Simulation summary

compound; case; functional; remark; result
the gas-phase reaction Mo(CO)5(NMe3) → Mo(CO)4(NMe3) + CO; -; a collision-limit estimate on PBE0-D3(BJ); not checked against measurements; log10 of an upper bound on the high-pressure rate constant in s⁻¹ at 200 °C 1.1
gas-phase reaction Cu(OAc)2 → Cu(OAc) + OAc; -; a collision-limit estimate on CCSD(T)//PBE0-D3(BJ); "not checked against measurements; the program warned about an electronic state"; "log10 of an upper bound on the high-pressure rate constant in s⁻¹ at 200 °C -20.7; log10 of an upper bound on the high-pressure rate constant in s⁻¹ at 300 °C -13.7; log10 of an upper bound on the high-pressure rate constant in s⁻¹ at 400 °C -8.7"
gas-phase reaction Ti(NH2)(OMe)3 → Ti(OMe)3 + NH2; -; a collision-limit estimate on r2SCAN-D4//PBE0-D3(BJ); not checked against measurements; "log10 of an upper bound on the high-pressure rate constant in s⁻¹ at 200 °C -19.0; log10 of an upper bound on the high-pressure rate constant in s⁻¹ at 300 °C -12.4; log10 of an upper bound on the high-pressure rate constant in s⁻¹ at 400 °C -7.8"
the gas-phase reaction IrCp(CO)(NCMe) → IrCp(CO) + MeCN; NCMe: acetonitrile; a collision-limit estimate on ωB97M-V//PBE0-D3(BJ); "not checked against measurements; a ground state's spin is unsure"; log10 of an upper bound on the high-pressure rate constant in s⁻¹ at 200 °C 2.2
the gas-phase reaction Hf(NEt2)(OMe)3 → Hf(OMe)3 + NEt2; -; a collision-limit estimate on ωB97M-V//PBE0-D3(BJ); not checked against measurements; "log10 of an upper bound on the high-pressure rate constant in s⁻¹ at 200 °C -21.0; log10 of an upper bound on the high-pressure rate constant in s⁻¹ at 300 °C -13.8; log10 of an upper bound on the high-pressure rate constant in s⁻¹ at 400 °C -8.7"
the gas-phase reaction Mo(CO)5(NCMe) → Mo(CO)4(NCMe) + CO; NCMe: acetonitrile; a collision-limit estimate on ωB97M(2)//PBE0-D3(BJ); not checked against measurements; "log10 of an upper bound on the high-pressure rate constant in s⁻¹ at 200 °C 1.3; log10 of an upper bound on the high-pressure rate constant in s⁻¹ at 300 °C 4.2; log10 of an upper bound on the high-pressure rate constant in s⁻¹ at 400 °C 6.3"
the gas-phase reaction [Y(NHMe)3]2 → 2 Y(NHMe)3; -; a collision-limit estimate on ωB97M(2)//PBE0-D3(BJ); not checked against measurements; log10 of an upper bound on the high-pressure rate constant in s⁻¹ at 400 °C 0.0
gas-phase reaction Cu(hfac)(NCMe) → Cu(hfac) + MeCN; NCMe: acetonitrile, hfac: hexafluoroacetylacetonato; a collision-limit estimate on r2SCAN-D4//PBE0-D3(BJ); not checked against measurements; "log10 of an upper bound on the high-pressure rate constant in s⁻¹ at 200 °C -1.1; log10 of an upper bound on the high-pressure rate constant in s⁻¹ at 300 °C 2.1; log10 of an upper bound on the high-pressure rate constant in s⁻¹ at 400 °C 4.3"
the gas-phase reaction BF3(py) → BF3 + pyridine; py: pyridine; a collision-limit estimate on ωB97M(2)//PBE0-D3(BJ); not checked against measurements; "log10 of an upper bound on the high-pressure rate constant in s⁻¹ at 200 °C 7.2; log10 of an upper bound on the high-pressure rate constant in s⁻¹ at 300 °C 9.1; log10 of an upper bound on the high-pressure rate constant in s⁻¹ at 400 °C 10.4"
gas-phase reaction RuBr3 → RuBr2 + Br; -; a collision-limit estimate on CCSD(T)//PBE0-D3(BJ); "not checked against measurements; spin-orbit coupling is treated only roughly; the program warned about an electronic state"; "log10 of an upper bound on the high-pressure rate constant in s⁻¹ at 200 °C -6.0; log10 of an upper bound on the high-pressure rate constant in s⁻¹ at 300 °C -2.3; log10 of an upper bound on the high-pressure rate constant in s⁻¹ at 400 °C 0.3"
the gas-phase reaction InMeCl2 → InMeCl + Cl; -; a collision-limit estimate on ωB97M(2)//PBE0-D3(BJ); not checked against measurements; "log10 of an upper bound on the high-pressure rate constant in s⁻¹ at 200 °C -25.8; log10 of an upper bound on the high-pressure rate constant in s⁻¹ at 300 °C -18.3; log10 of an upper bound on the high-pressure rate constant in s⁻¹ at 400 °C -13.1"
the gas-phase reaction [InCl2(OAc)]2 → 2 InCl2(OAc); -; a collision-limit estimate on CCSD(T)//PBE0-D3(BJ); not checked against measurements; "log10 of an upper bound on the high-pressure rate constant in s⁻¹ at 200 °C 7.1; log10 of an upper bound on the high-pressure rate constant in s⁻¹ at 300 °C 9.1; log10 of an upper bound on the high-pressure rate constant in s⁻¹ at 400 °C 10.5"
the gas-phase reaction CuCp(NCMe) → CuCp + MeCN; NCMe: acetonitrile; a collision-limit estimate on CCSD(T)//PBE0-D3(BJ); not checked against measurements; "log10 of an upper bound on the high-pressure rate constant in s⁻¹ at 200 °C -0.7; log10 of an upper bound on the high-pressure rate constant in s⁻¹ at 300 °C 2.4; log10 of an upper bound on the high-pressure rate constant in s⁻¹ at 400 °C 4.6"
gas-phase reaction Cu(hfac)(PH3) → Cu(hfac) + PH3; hfac: hexafluoroacetylacetonato; a collision-limit estimate on r2SCAN-D4//PBE0-D3(BJ); not checked against measurements; "log10 of an upper bound on the high-pressure rate constant in s⁻¹ at 200 °C -2.2; log10 of an upper bound on the high-pressure rate constant in s⁻¹ at 300 °C 1.2; log10 of an upper bound on the high-pressure rate constant in s⁻¹ at 400 °C 3.5"
gas-phase reaction RhCl(PF3)2 → RhCl(PF3) + PF3; -; a collision-limit estimate on CCSD(T)//PBE0-D3(BJ); "not checked against measurements; spin-orbit coupling is treated only roughly; a ground state's spin is unsure"; "log10 of an upper bound on the high-pressure rate constant in s⁻¹ at 300 °C -0.1; log10 of an upper bound on the high-pressure rate constant in s⁻¹ at 400 °C 2.8"
gas-phase reaction [ZnMe(OH)]2 → 2 ZnMe(OH); -; a collision-limit estimate on ωB97M-V//PBE0-D3(BJ); not checked against measurements; log10 of an upper bound on the high-pressure rate constant in s⁻¹ at 200 °C 2.8
gas-phase reaction IrF2 → IrF + F; -; a collision-limit estimate on CCSD(T)//PBE0-D3(BJ); "not checked against measurements; spin-orbit coupling is treated only roughly; the program warned about an electronic state"; "log10 of an upper bound on the high-pressure rate constant in s⁻¹ at 200 °C -36.9; log10 of an upper bound on the high-pressure rate constant in s⁻¹ at 300 °C -27.6; log10 of an upper bound on the high-pressure rate constant in s⁻¹ at 400 °C -21.0"